Task: estimate the DFT-r2SCAN result for a Zn atom (bonded to 4 O; to 5 O without the defect; 2.38 Å from the defect) at an O vacancy (charge +2; the missing O was bonded to 1 In, 1 Ga and 2 Zn; nearest metals Zn at 2.4 Å, Zn at 2.4 Å, Ga at 2.6 Å, Zn at 3.3 Å and Ga at 3.4 Å) in amorphous multicomponent oxide with In, Ga and Zn cations in a mole ratio of 1:1:2 (remark: not checked against measurements; a learned potential made the glass; includes a lasting rearrangement of the glass; without the cell's charged background, about 0.2 eV higher per unit of positive charge; with the core hole its sign may differ).
Answer: Zn 1s binding energy shift in the initial-state approximation, relative to the Zn mean in the pristine film -0.11 eV and ΔEB(Zn 1s, initial state) with respect to the same site in the defect-free cell -0.33 eV

Q: What does optB88-vdW//rev-vdW-DF2 give for the reaction SiCl3* → SiCl2* + Cl* on Ni/Si-terminated NiSi(111) (remark: not checked against measurements)?
A: The reaction energy with each species adsorbed separately is -0.57 eV.

Task: estimate the DFT-r2SCAN result for substitutional Mn at the Al site of the Σ5 (310)[001] symmetric tilt grain boundary in CsCl-type IrAl (one solute atom per 0.85 nm²) (remark: not checked against measurements).
Answer: solute-induced change in the work of separation per solute atom in the Rice-Wang model, lowest-energy site on either fracture surface (negative = embrittling) 0.30 eV, change in work of separation per unit area (solute at its most stable site on either fracture surface) 0.06 J/m2 and free-surface segregation energy ΔE_seg^FS in IrAl, relative to the solute on a substitutional bulk site, for the most stable site on either fracture surface (negative = segregation favored) 0.25 eV

Task: estimate the harmonic transition-state theory on rev-vdW-DF2 result for the reaction (Cp)* → CHCHCHCHCH* on Rh(111) precovered with 9.9 O per nm² (1.01 nm² cell) (remark: this method missed its lab check on clean surfaces' barriers; the layer rearranges into a higher form than its reference, and a lower one may exist; the search may have missed a lower arrangement of the layer).
Answer: log10(kf/s⁻¹) at 200 °C -4.3, log10(kf/s⁻¹) at 300 °C -1.3, log10(kf/s⁻¹) at 400 °C 0.9 and log10(k_−1/s⁻¹), reverse step, T = 300 °C 11.3

Task: estimate the HSE06 on r²SCAN geometries result for an O atom (bonded to 1 In and 2 Ga; 2.64 Å from the defect) at an O vacancy holding one H (charge -1; as H on metal; the missing O was bonded to 2 In and 1 Ga; nearest metals Ga at 1.6 Å, In at 2.3 Å, Ga at 3.3 Å, In at 3.6 Å and In at 3.7 Å) in a-InGaZnO4 at a low density of 4.75 g/cm³ (remark: such values missed their lab check; a learned potential made the glass; metals trap two of the electrons, and in HSE06 such forms are almost never as stable as charge +1).
Answer: ¹⁷O QCC (C_Q) 5.61 MHz

Task: estimate the PBE0-D3(BJ)/SMD//B3LYP-D4 result for the aqueous cleavage of the Si-O bond of Si(OH)3-OAs(OH)2 (a cluster model of arsenic-doped oxide) by HF with H3O⁺ (3 further explicit waters, etchant at 1 mol/L, its parts already together, associative path) (remark: this method missed its lab check).
Answer: ΔG(separated reactants → reactant complex) at 25 °C 7.6 kJ mol⁻¹, ΔG‡(TS1) vs. separated reactants (Si–F formation + H transfer, 25 °C) 52.6 kJ mol⁻¹, free energy of intermediate 1 (adduct) at 25 °C with respect to the separated reactants 19.9 kJ mol⁻¹, Gibbs energy ΔG at 25 °C of transition state 2 (2 hydrogen transfers) referenced to infinitely separated reactants 40.5 kJ mol⁻¹, free energy of intermediate 2 (an adduct) with respect to the isolated reactants at 25 °C 36.1 kJ mol⁻¹ and ΔG(INT3, adduct) vs. separated reactants at 25 °C 25.5 kJ mol⁻¹

Task: estimate the B2GP-PLYP-D3(BJ)//ωB97X-D3(BJ) result for TaF3⁻ formation through loss of neutral OH in DEA to gaseous TaF3(OH) (remark: not checked against measurements).
Answer: 0 K thermochemical threshold energy 4.01 eV

Task: estimate the r²SCAN ΔSCF result for the Re_{W} defect in 2H-WSe2 (P63/mmc) (2H polytype, at the measured lattice, charge +1, atom: W with 6 Se at 2.52 to 2.53 Å, 3.3 Å from the defect) (remark: such values missed their lab check, which had only other elements).
Answer: binding-energy shift of the W 4f photoemission peak from its position in the defect-free material 0.46 eV, initial-state contribution to the W 4f core-level shift relative to the perfect crystal 0.46 eV and ΔEB(W 4f) due to final-state effects (vs. the pristine host) 0.00 eV

Task: estimate the RPBE result for Ti at the Rh(111)/TaN(0001) coincidence interface with Ta-terminated WC-type TaN (one solute atom per 1.00 nm², matched at 16:13 surface cells, rotated by 13.9°, TaN strained by 1.5% and 1.5%) (remark: the same calculation in r2SCAN missed its lab check; an idealized interface, with no sites tried inside the TaN; the conductor would break within itself first).
Answer: solute-induced change in the work of separation per solute atom in the Rice-Wang model, solute on the Rh side after fracture (negative = embrittling) -0.43 eV

Task: estimate the harmonic transition-state theory on optB88-vdW//rev-vdW-DF2 result for loss of one O atom from adsorbed CH3C(CH)O to the surface, forming CH3CCH* and O*, on Si-terminated CoSi2(111) (remark: the same calculation in rev-vdW-DF2 missed its lab check on barriers).
Answer: log10(kf/s⁻¹) at 200 °C -1.0, log10(kf/s⁻¹) at 300 °C 1.3, log10(kf/s⁻¹) at 400 °C 3.0 and log10 of the backward rate constant in site⁻¹ s⁻¹ at 300 °C and unit coverages 2.2

Q: What does ωB97M-V//ωB97X-D3(BJ) give for the gas-phase dissociation SiH2=NH⁻ → SiH2 + NH⁻ (parent molecule: silanimine) (remark: not checked against measurements)?
A: The dissociation energy at 0 K is 4.63 eV.

Q: What does B2GP-PLYP-D3(BJ)//ωB97X-D3(BJ) give for gaseous TiF4(AsH3) (name: (arsine)tetrafluorotitanium) (remark: not checked against measurements)?
A: The VIE is 11.09 eV, the adiabatic IE to a weakly bound cationic complex of fragments is 9.50 eV, the vertical electron affinity is 0.55 eV, the AEA is 1.60 eV and the anion vertical detachment energy is 2.72 eV.